DFT results

- a-SiO₂ with OH coverage of 4.1 nm⁻², C atom (in C11H24N3Zr; bonded to H, 2 C and Zr; one of 5 alike) of reacted ZrCp(NMe2)3 (turned into C11H24N3Zr (with H from the slab, on O)), coverage 0.69 per nm²: PBEsol ΔSCF on r2SCAN+rVV10 geometries (remark: not checked against measurements; one small patch, and a learned potential made the glass; the surface is metastable, as it has a lower form; other products may be lower) core-level C 1s binding-energy shift (relative to C bonded to H, 2 C and Zr in gaseous ZrCp(NMe2)3) -0.10 eV
- adsorbate-free Ir(111), C atom (bonded to 2 H, O and C) of intact adsorbed EtOH, coverage 0.98 per nm²: PBEsol ΔSCF on r2SCAN+rVV10 geometries (remark: not checked against measurements) core-level C 1s binding-energy shift (relative to C bonded to 2 H, O and C in gaseous EtOH, after adding the adsorbate-free surface's work function) -0.81 eV
- adsorbate-free Mo(110), C atom (in C12H11Mo; bonded to H, 2 C and Mo; one of 6 alike) of reacted Mo(C6H6)2 (split into C12H11Mo (on Mo) and H (on Mo)), coverage 0.89 per nm²: r2SCAN ΔSCF on r2SCAN+rVV10 geometries (remark: not checked against measurements; other products may be lower) core-level C 1s binding-energy shift (relative to C bonded to H, 2 C and Mo in gaseous Mo(C6H6)2, after adding the adsorbate-free surface's work function) -0.78 eV, initial-state part of the C 1s shift (relative to C bonded to H, 2 C and Mo in gaseous Mo(C6H6)2, after adding the adsorbate-free surface's work function) 1.58 eV, final-state (screening) part of the C 1s shift (relative to C bonded to H, 2 C and Mo in gaseous Mo(C6H6)2, after adding the adsorbate-free surface's work function) -2.36 eV
- a-InGaZnO₄ with OH coverage of 6.9 nm⁻², C atom (bonded to 3 H and O) of intact adsorbed MeOH, coverage 0.86 per nm²: PBEsol ΔSCF on r2SCAN+rVV10 geometries (remark: not checked against measurements; one small patch, and a learned potential made the glass; the surface is metastable, as it has a lower form; at best metastable, as a reacted form is lower) core-level C 1s binding-energy shift (relative to C bonded to 3 H and O in gaseous MeOH) -0.92 eV
- Cl-covered Si(100)-p(2×1) with all dimers doubly occupied (one Cl per dimer Si), C atom (in C3H6O2; bonded to 2 H and 2 C) of reacted EtCOOH (inserted into a surface Si-Si bond), coverage 0.85 per nm²: PBEsol ΔSCF on r2SCAN+rVV10 geometries (remark: not checked against measurements; other products may be lower) core-level C 1s binding-energy shift (relative to C bonded to 2 H and 2 C in gaseous EtCOOH) -1.27 eV
- hydroxylated m-HfO₂(001) at a bridging OH coverage of 7.6 nm⁻², C atom (in C3H9Si; bonded to 3 H and Si; one of 3 alike) of reacted SiMe3Cl (split into C3H9Si (on O) and Cl (on Hf)), coverage 0.95 per nm²: PBEsol ΔSCF on r2SCAN+rVV10 geometries (remark: not checked against measurements; other products may be lower) core-level C 1s binding-energy shift (relative to C bonded to 3 H and Si in gaseous SiMe3Cl) -1.33 eV
- O-terminated TiN(111) (1 ML of O on the sites of the next N layer, with H on one third of the O atoms), C atom (in C4H8O; bonded to 3 H and C) of reacted butanal (turned into C4H9O2 (with OH from the slab, on Ti)), coverage 1.08 per nm²: r2SCAN ΔSCF on r2SCAN+rVV10 geometries (remark: not checked against measurements; an idealized termination; other products may be lower; the hole is probably overscreened in this small cell) core-level C 1s binding-energy shift (relative to C bonded to 3 H and C in gaseous butanal, after adding the adsorbate-free surface's work function) -1.69 eV, final-state (screening) part of the C 1s shift (relative to C bonded to 3 H and C in gaseous butanal, after adding the adsorbate-free surface's work function) -1.13 eV
- adsorbate-free Cu(111), C atom (bonded to 3 H and Si; one of 3 alike) of intact adsorbed SiMe3(NMe2), coverage 1.14 per nm²: r2SCAN ΔSCF on r2SCAN+rVV10 geometries (remark: not checked against measurements; the hole is probably overscreened in this small cell) core-level C 1s binding-energy shift (relative to C bonded to 3 H and Si in gaseous SiMe3(NMe2), after adding the adsorbate-free surface's work function) -0.70 eV, final-state (screening) part of the C 1s shift (relative to C bonded to 3 H and Si in gaseous SiMe3(NMe2), after adding the adsorbate-free surface's work function) -2.05 eV
- adsorbate-free CoSi₂(111) cut to expose an intact Si-Co-Si sandwich layer, C atom (in C2H3O; bonded to O and C, and to Co of the surface) of reacted acetic acid (split into C2H3O (on Co and Si) and OH (on Si)), coverage 0.91 per nm²: RPBE ΔSCF on r2SCAN+rVV10 geometries (remark: not checked against measurements; other products may be lower) core-level C 1s binding-energy shift (relative to C bonded to 2 O and C in gaseous AcOH, after adding the adsorbate-free surface's work function) -4.83 eV
- Ru(0001)-(2×2) with 0.25 ML of O in hcp sites, C atom (bonded to H, 2 C and Mg; one of 5 alike) of intact adsorbed MgCp2, coverage 0.99 per nm²: RPBE ΔSCF on r2SCAN+rVV10 geometries (remark: not checked against measurements; partly dissociated, with a bond stretched by over 18%) core-level C 1s binding-energy shift (relative to C bonded to H, 2 C and Mg in gaseous MgCp2, after adding the adsorbate-free surface's work function) -0.69 eV
- AlN (10-10) face with all top aluminum sites singly occupied by NH₂ and all top nitrogen sites singly occupied by hydrogen, C atom (in C3H9AlNO; bonded to 3 H and C; one of 2 alike) of the adsorbed product of the step N-AlMe(OiPr)* + NH3 → N-Al(NH2)(OiPr)* + CH4 (earlier: AlMe2(OiPr) monomer binds at N-H and loses Me as CH4), coverage 1.08 per nm²: PBEsol ΔSCF on r2SCAN+rVV10 geometries (remark: not checked against measurements; the product may have lower forms) core-level C 1s binding-energy shift (relative to C bonded to 3 H and C in gaseous AlMe2(OiPr)) -1.01 eV
- α-Al2O3 in R-3c, C on Al's site next to F on O's site, charge 0, atom: C with 3 O at 1.49 to 1.52 Å and 1 Al at 2.11 Å, part of the defect: PBEsol ΔSCF on r2SCAN geometries (remark: such values missed their lab check; less sure, as charge may have moved towards the hole) core-level C 1s binding-energy shift (relative to C on Al's site at charge +1) -3.86 eV
- hydroxyl-covered wurtzite-type ZnO(0001) bearing 5.6 bridge-bonded OH groups per square nanometer, C atom (in C2H6GaO; bonded to 2 H, C and Ga) of the adsorbed product of the step O-GaEt2* + H2O → O-GaEt(OH)* + C2H6 (earlier: GaEt3 binds at O-H and loses Et as C2H6), coverage 0.92 per nm²: HSE06 ΔSCF on r2SCAN+rVV10 geometries (remark: not checked against measurements; the slab has an unscreened polarization field; the product may have lower forms) core-level C 1s binding-energy shift (relative to C bonded to 2 H, C and Ga in gaseous GaEt3) -1.91 eV
- β-Si₃N₄, C-on-N substitution paired with a C-on-Si substitution, charge -3, on the N site with 3 Si at 1.73 to 1.74 Å, atom: C with 1 C at 1.37 Å, 1 N at 1.46 Å and 1 Si at 1.97 Å, part of the defect: HSE06 ΔSCF on r2SCAN geometries (remark: such values missed their lab check) core-level C 1s binding-energy shift (relative to C on Si's site at charge 0) -6.27 eV
- clean β-Ga₂O₃(010) slab, C atom (in C5HF6O2; bonded to 3 F and C; C-F 1.33 to 1.35 Å, C-C 1.56 Å) of reacted hexafluoroacetylacetone (enol) (split into C5HF6O2 (on Ga and O) and H (on O)), coverage 0.73 per nm²: PBEsol ΔSCF on r2SCAN+rVV10 geometries (remark: not checked against measurements; the surface is metastable, as it has a lower form; other products may be lower) core-level C 1s binding-energy shift (relative to C bonded to 3 F and C in gaseous Hhfac, 1.32, 1.34, 1.35 and 1.54 Å from its heavy neighbours) -1.29 eV
- SiO2 on the polar faces of 4H-SiC, C atom (bonded to 1 N at 1.54 Å and 3 Si at 1.90 to 1.94 Å; bonded to the added N; 3.7 Å into the 4H-SiC from the interface at the Si face (0001) of 4H-SiC) at a C vacancy with 3 N in place of 3 Si beside it (charge -3; 3.8 Å into the 4H-SiC from the interface at the Si face (0001) of 4H-SiC) in a stack: HSE06 ΔSCF (remark: atoms' shifts narrowly missed their lab check; one small model of the interface; includes a wider rearrangement of the stack; atoms move off their sites) core-level C 1s binding-energy shift (relative to the mean line inside the 4H-SiC without the defect) 0.29 eV
- pristine RuAl (110) facet, C atom (in C4H12N2Si; bonded to 3 H and N; one of 4 alike) of reacted SiH2(NMe2)2 (split into C4H12N2Si (on Al and Ru) and 2 × H (on Ru)), coverage 1.00 per nm²: RPBE ΔSCF on r2SCAN+rVV10 geometries (remark: not checked against measurements; other products may be lower; the hole is probably overscreened in this small cell; a charge-transfer final state, so the main line may lie higher) core-level C 1s binding-energy shift (relative to C bonded to 3 H and N in gaseous SiH2(NMe2)2, after adding the adsorbate-free surface's work function) -0.79 eV
- surface-hydroxylated anatase TiO₂(001) (4.7 OH_t/nm²), C atom (in C2F3O2; bonded to 2 O and C) of the adsorbed product of the step OH* + CF3COOH → O2CCF3* + H2O, coverage 0.78 per nm²: r2SCAN ΔSCF on r2SCAN+rVV10 geometries (remark: not checked against measurements; the real surface's full reconstruction is left out; the product may have lower forms; less sure, as electrons probably drifted into a level that the hole pulls down) core-level C 1s binding-energy shift (relative to C bonded to 2 O and C in gaseous CF3COOH) -1.85 eV, final-state (screening) part of the C 1s shift (relative to C bonded to 2 O and C in gaseous CF3COOH) -1.88 eV
- bare Rh(111), C atom (bonded to 2 H, C and S) of intact adsorbed EtSH, coverage 1.01 per nm²: RPBE ΔSCF on r2SCAN+rVV10 geometries (remark: not checked against measurements; at best metastable, as a reacted form is lower) core-level C 1s binding-energy shift (relative to C bonded to 2 H, C and S in gaseous EtSH, after adding the adsorbate-free surface's work function) -1.50 eV
- bare NiSi(010), in the setting Pnma, whose b is the shortest axis, C atom (bonded to 3 H and C; 3.0 Å above the adsorbate-free surface's top heavy atom; one of 2 alike) of intact adsorbed AlEt3, coverage 0.89 per nm²: r2SCAN ΔSCF on r2SCAN+rVV10 geometries (remark: not checked against measurements; the thin slab distorts; the surface is metastable, as it has a lower form; at best metastable, as a reacted form is lower) core-level C 1s binding-energy shift (relative to C bonded to 3 H and C in gaseous AlEt3, after adding the adsorbate-free surface's work function) -1.49 eV, initial-state part of the C 1s shift (relative to C bonded to 3 H and C in gaseous AlEt3, after adding the adsorbate-free surface's work function) 0.60 eV, final-state (screening) part of the C 1s shift (relative to C bonded to 3 H and C in gaseous AlEt3, after adding the adsorbate-free surface's work function) -2.09 eV
- bare cubic TaN(100), distorted, C atom (bonded to H and 2 C, and to Ta of the surface) of intact adsorbed acetylacetone (enol), coverage 0.65 per nm²: r2SCAN ΔSCF on r2SCAN+rVV10 geometries (remark: not checked against measurements; the thin slab distorts; the surface is metastable, as it has a lower form; the slab is probably too thin, so it may be 0.4 eV off; at best metastable, as a reacted form is lower) core-level C 1s binding-energy shift (relative to C bonded to H and 2 C in gaseous Hacac, after adding the adsorbate-free surface's work function) -2.11 eV, initial-state part of the C 1s shift (relative to C bonded to H and 2 C in gaseous Hacac, after adding the adsorbate-free surface's work function) 0.54 eV, final-state (screening) part of the C 1s shift (relative to C bonded to H and 2 C in gaseous Hacac, after adding the adsorbate-free surface's work function) -2.65 eV
- pristine NiAl (110) facet, C atom (in C2H6ClSi; bonded to 3 H and Si; one of 2 alike) of reacted SiMe2Cl2 (split into C2H6ClSi (on Al and Ni) and Cl (on Al and Ni)), coverage 1.08 per nm²: RPBE ΔSCF on r2SCAN+rVV10 geometries (remark: not checked against measurements; other products may be lower) core-level C 1s binding-energy shift (relative to C bonded to 3 H and Si in gaseous SiMe2Cl2, after adding the adsorbate-free surface's work function) -2.05 eV
- adsorbate-free W(110), C atom (in CH3; bonded to 3 H, and to 3 W of the surface) of reacted SiMe3(NHSiMe3) (split into C5H16NSi2 (on W) and CH3 (on W)), coverage 0.88 per nm²: RPBE ΔSCF on r2SCAN+rVV10 geometries (remark: not checked against measurements; other products may be lower) core-level C 1s binding-energy shift (relative to C bonded to 3 H and Si in gaseous SiMe3(NHSiMe3), after adding the adsorbate-free surface's work function) -0.47 eV
- clean m-ZrO₂(-111), C atom (in C6H18N3Zr; bonded to 3 H and N; C-N 1.47 Å; one of 5 alike) of reacted Zr(NMe2)4 (split into C6H18N3Zr (on O and Zr) and C2H6N (on Zr)), coverage 0.75 per nm²: HSE06 ΔSCF on r2SCAN+rVV10 geometries (remark: not checked against measurements; other products may be lower) core-level C 1s binding-energy shift (relative to C bonded to 3 H and N in gaseous Zr(NMe2)4) -0.25 eV